Computed values

## CaYTeSe (R3m, no. 160), neutral point defect N_{i}, 28-site supercell, all Δμ = 0 relative to the elemental phases
rMS-RPBEl results
remark: doubtful: it includes the strain energy of another functional's geometry
ΔEf: -1.11 eV